crystal  case  method  remark  result
surface reaction HCOOH* → CHOH* + O* on the (211) face of rhodium at an initial methylcyclopentadienyl (MeCp) coverage of 1.7 nm⁻²  A = 1.78 nm²  harmonic transition-state theory on RPBE//rev-vdW-DF2  the layer has a lower arrangement that the search missed  log10 of the forward rate constant in s⁻¹ at 200 °C 1.0; log10 of the forward rate constant in s⁻¹ at 300 °C 2.9; log10 of the forward rate constant in s⁻¹ at 400 °C 4.2; log10 of the site-normalized backward rate constant in s⁻¹ at unit coverages, 300 °C 2.6
surface reaction HCHO_ads → HCO_ads + H_ads on Ru(0001) with 2.9 × 10¹⁴ cm⁻² of preadsorbed CH2CHCH2  A = 1.02 nm²  harmonic transition-state theory on optB88-vdW//rev-vdW-DF2  the same calculation in rev-vdW-DF2 missed its lab check on clean surfaces' barriers  log10 of the forward rate constant in s⁻¹ at 200 °C 12.0; log10 of the forward rate constant in s⁻¹ at 300 °C 12.2; log10 of the forward rate constant in s⁻¹ at 400 °C 12.4
surface reaction MoOCl3_ads → MoOCl2_ads + Cl_ads on Mo(110) with 10.7 × 10¹⁴ cm⁻² of preadsorbed NH  A = 1.12 nm²  harmonic transition-state theory on r²SCAN+rVV10//rev-vdW-DF2  the same calculation in rev-vdW-DF2 missed its lab check on clean surfaces' barriers; the layer rearranges into a higher form than its reference, and a lower one may exist; it may split as it lands; may be too fast, as any rise to the separated fragments isn't counted  log10 of the forward rate constant in s⁻¹ at 200 °C 8.4; log10 of the forward rate constant in s⁻¹ at 300 °C 9.1; log10 of the forward rate constant in s⁻¹ at 400 °C 9.6
reaction Ir(EtCp)(chd)* + O* → Ir(chd)* + cyclo[C(CH2CH3)(O)CHCHCHCH]* on Ir(111) precovered with 7.4 O per nm²  1.61 nm² cell, chd: 1,3-cyclohexadiene  harmonic transition-state theory on r²SCAN+rVV10//rev-vdW-DF2  the same calculation in rev-vdW-DF2 missed its lab check on clean surfaces' barriers; includes a transfer of charge that depends on the cell, and is probably overstated; an adsorbed state may be short-lived; the path may rise further; only an estimate, as no saddle converged; may be too fast, as any rise to the separated fragments isn't counted  log10 of the forward rate constant in site⁻¹ s⁻¹ at 200 °C and unit coverages -3.9; log10 of the forward rate constant in site⁻¹ s⁻¹ at 300 °C and unit coverages -0.9; log10 of the forward rate constant in site⁻¹ s⁻¹ at 400 °C and unit coverages 1.1
reaction Ru(chd)(CO)3* → Ru(cyclo[CH2CHCHCHCHCH])(CO)3* + H* on Al-terminated RuAl(100) precovered with 16.1 H per nm²  1.61 nm² cell, chd: 1,3-cyclohexadiene  harmonic transition-state theory on RPBE//rev-vdW-DF2  may be too fast, as any rise to the separated fragments isn't counted  log10 of the forward rate constant in s⁻¹ at 200 °C 2.5; log10 of the forward rate constant in s⁻¹ at 300 °C 4.4; log10 of the forward rate constant in s⁻¹ at 400 °C 5.7
*CCHN → *CHC + *N on the Co/Si-terminated CoSi2(110) facet  -  harmonic transition-state theory on optB88-vdW//rev-vdW-DF2  the same calculation in rev-vdW-DF2 missed its lab check on barriers  log10 of the forward rate constant in s⁻¹ at 200 °C 2.4; log10 of the forward rate constant in s⁻¹ at 300 °C 4.3; log10 of the forward rate constant in s⁻¹ at 400 °C 5.7; log10 of the site-normalized backward rate constant in s⁻¹ at unit coverages, 300 °C 8.6
the reaction Al(CH3)3* → Al(CH3)2* + CH3* on Al-terminated θ-CuAl2(001) precovered with 6.8 I per nm²  1.46 nm² cell  harmonic transition-state theory on optB88-vdW//rev-vdW-DF2  the same calculation in rev-vdW-DF2 missed its lab check on clean surfaces' barriers; the surface itself rearranges; the layer rearranges into a higher form than its reference, and a lower one may exist; only an estimate, as no saddle converged  log10 of the forward rate constant in s⁻¹ at 200 °C 2.5; log10 of the forward rate constant in s⁻¹ at 300 °C 3.9; log10 of the forward rate constant in s⁻¹ at 400 °C 4.9; log10 of the site-normalized backward rate constant in s⁻¹ at unit coverages, 300 °C 5.8
CH2NH_ads → CH2N_ads + H_ads on aluminum-terminated NiAl(100)  -  harmonic transition-state theory on r²SCAN+rVV10//rev-vdW-DF2  the same calculation in rev-vdW-DF2 missed its lab check on barriers  log10 of the forward rate constant in s⁻¹ at 200 °C -5.9; log10 of the forward rate constant in s⁻¹ at 300 °C -2.5; log10 of the forward rate constant in s⁻¹ at 400 °C -0.1; log10 of the site-normalized backward rate constant in s⁻¹ at unit coverages, 300 °C -0.2; reactive sticking coefficient at 300 °C (log10) 0.0